Calculated properties

With WC, we obtain for L12 Pt3Ag (under uniaxial strain of -1.6% in the [001] direction) a mean Fermi velocity ⟨v_F⟩ of 4.208 10⁵ m/s.
With vdW-DF3-opt1, we obtain for IrPt3 in Pm-3m, cubic (remark: doubtful) a mean Fermi velocity ⟨v_F⟩ of 3.528 10⁵ m/s.
With PBEsol, we obtain for MgPt in P4/mmm (remark: doubtful) a mean Fermi velocity ⟨v_F⟩ of 10.50 10⁵ m/s.
Calculations on TiIn in Pmma, orthorhombic with LDA yield a mean Fermi velocity ⟨v_F⟩ of 2.195 10⁵ m/s.
With LDA (VWN), we obtain for Li3Zn in P4/mmm, tetragonal (remark: doubtful) a mean Fermi velocity ⟨v_F⟩ of 6.028 10⁵ m/s.
With vdW-DF2, we obtain for ScIn2Al in P4/mmm, tetragonal (fixed YIn2Al cell) (remark: doubtful) a mean Fermi velocity ⟨v_F⟩ of 5.985 10⁵ m/s.
With AM05, we obtain for AuB in P4/nmm, tetragonal (fixed IrB cell) (remark: doubtful) a mean Fermi velocity ⟨v_F⟩ of 6.134 10⁵ m/s.
With N12, we obtain for AuInPd2 in P4/mmm, tetragonal (remark: doubtful) a mean Fermi velocity ⟨v_F⟩ of 7.967 10⁵ m/s.
Calculations on inverse Heusler Mn2RuSn with PBEsol yield a mean Fermi velocity ⟨v_F⟩ of 1.359 10⁵ m/s, a degree of spin polarisation around E_F of -10.07 % and a maximum local spin moment of 2.948 μ_B.
With SG4, we obtain for omega-titanium a mean Fermi velocity ⟨v_F⟩ of 2.303 10⁵ m/s.
With HSE06, we obtain for MgLa in P4/nmm, tetragonal (remark: doubtful) a mean Fermi velocity ⟨v_F⟩ of 4.309 10⁵ m/s.
Calculations on HfNi3 in Pm-3m (on the lattice of HfIr3) with revTPSS yield a mean Fermi velocity ⟨v_F⟩ of 1.610 10⁵ m/s and a maximum local spin moment of 0.000 μ_B.
Calculations on TaRuNiCu in Pmmm, orthorhombic (fixed TaRuPtCu cell) with r2SCAN (remark: doubtful) yield a mean Fermi velocity ⟨v_F⟩ of 3.417 10⁵ m/s.
With HSEsol, we obtain for tin triphosphide (SnP3) in Pmm2, orthorhombic (remark: doubtful) a mean Fermi velocity ⟨v_F⟩ of 9.053 10⁵ m/s.
Calculations on MgSn in Pm-3m, cubic with LDA+SOC (remark: doubtful) yield a mean Fermi velocity ⟨v_F⟩ of 12.33 10⁵ m/s.
Calculations on ZrAuLi in I4mm (on the lattice of ZrAuCu) with MS-B86bl yield a mean Fermi velocity ⟨v_F⟩ of 2.005 10⁵ m/s.
With BEEF-vdW, we obtain for AgIn2Sb in Cm, monoclinic (remark: doubtful) a mean Fermi velocity ⟨v_F⟩ of 7.391 10⁵ m/s.
Calculations on Y2TeSe in R3m (-0.75% uniaxial strain along [11-20]) with PBEsol (remark: doubtful) yield a mean Fermi velocity ⟨v_F⟩ of 3.042 10⁵ m/s.
With GAM, we obtain for MoPt2 in I4/mmm, tetragonal (fixed TaPt2 cell) a mean Fermi velocity ⟨v_F⟩ of 1.900 10⁵ m/s, a direction-averaged Drude plasma frequency of 2.426 eV, a Drude ħω_p (ab-plane component) of 2.512 eV, a Drude plasma energy ħω_p along the c axis of 2.245 eV, an orientationally averaged ρλ figure of merit of 24.40 10⁻¹⁶ Ω m² and a bulk resistivity × MFP, basal plane of 24.58 10⁻¹⁶ Ω m².
Calculations on RuCu3 in Cmmm, orthorhombic with TPSS (remark: doubtful) yield a mean Fermi velocity ⟨v_F⟩ of 5.632 10⁵ m/s.
With LAK, we obtain for Ba2SrNa in F-43m, cubic (fixed Ba2SrCa cell) (remark: doubtful) a mean Fermi velocity ⟨v_F⟩ of 2.519 10⁵ m/s.
With N12, we obtain for AuSn in P-6m2, hexagonal (fixed AuAl cell) (remark: doubtful) a mean Fermi velocity ⟨v_F⟩ of 10.23 10⁵ m/s.
Calculations on IrCu3 in Pmm2 with r2SCAN (remark: doubtful) yield a mean Fermi velocity ⟨v_F⟩ of 3.977 10⁵ m/s.
Calculations on CaAuB in P-6m2 with rVV10 (remark: doubtful) yield a mean Fermi velocity ⟨v_F⟩ of 5.456 10⁵ m/s.